DFT results

CsTlTiF6 (P3m1), -2% uniaxial strain along [11-20]
functional: GGA-PBEsol
average Poisson strain: 0.938 %

Ag9InSnSb (P4mm), +2.4% uniaxial strain along [110]
functional: GGA-PBE
average Poisson strain: -0.811 %

NiAs-type MoN, -0.75% uniaxial strain along [1-100]
functional: GGA-PBEsol
average Poisson strain: 0.184 %

HfMo2ReS8 (P3m1), -1.5% uniaxial strain along [0001]
functional: PBE+D3(BJ)
average Poisson strain: 0.074 %